the study of a defect (r2SCAN+rVV10, against HSE06's band edges, with one trapped carrier's self-interaction removed) predicts that Pb on Bi's site in La3Bi5O8I4Br4 [Cmm2] has an E_f(defect) at EF = (EV + EC)/2 for the most favorable chemical potentials of 0.27 eV. r2SCAN predicts that O3-ScNaO2 has a clamped-ion permittivity ε∞ computed with the r2SCAN functional of 3.56. r2SCAN predicts that a neutral N vacancy in MnScHf3N5 [P3m1] has a vacancy-induced Δμ_tot of 0.64 μB. r2SCAN predicts that a Cu4Ag12SbBr15(010) slab [No. 42] (remark: perhaps lowered by a distortion) has an E_surf of 0.04 J/m^2. HSE06 gives Al2In7K7S16 [No. 1] a calculated minimum vertical gap between the valence and conduction bands of 2.94 eV. r2SCAN+rVV10 gives an Al6As4S3(110) slab [No. 36] an E_vac − E_VBM of 6.11 eV. r2SCAN gives an In14Mg9GeS32(11-20) slab [No. 160] an E_surf of 0.70 J/m^2. r2SCAN gives a CaTlN(113) slab [No. 129] a work function of 4.29 eV. r2SCAN gives W15Li13N28 [No. 12] a modulus of elasticity in shear of 122 GPa and a Young's modulus of 305 GPa. rev-vdW-DF2 gives AgTe [Pmmn] a weighted surface energy γ̄ (Wulff shape) of 0.33 J/m^2, a Wulff area fraction of the main facet family of 41 %, a flatness of the equilibrium crystal habit of 1.57, an elongation of the equilibrium morphology of 1.56, a sphericity of the equilibrium crystal shape of 0.84 and an E_f of a 5 nm nanoparticle of 0.070 eV atom⁻¹. r2SCAN+rVV10 gives AlYS3 [No. 15] a bulk elastic modulus of 63 GPa. r2SCAN predicts that SnIrBr5 [P21/c] (no spin) has a ρ_calc of 4.86 g/cc and a cohesive energy per atom of 3.04 eV atom⁻¹. HSE06 gives HgMg2Te3 [No. 58] a calculated minimum vertical gap between the valence and conduction bands of 1.94 eV and a calculated SOC-corrected band gap of 1.66 eV. r2SCAN+rVV10 predicts that a LiSn2O6H3(110) slab [No. 31] has an E_vac − E_VBM of 6.63 eV. r2SCAN predicts that HfLi4S4 [No. 62] has a modulus of elasticity in shear of 14 GPa and a Young's modulus of 38 GPa. DD-RSH-CAM with spin-orbit coupling gives Ba4Sr5B6N12 [P-43m] a calculated DD-RSH-CAM minimum direct gap minus fundamental gap of 0.00 eV.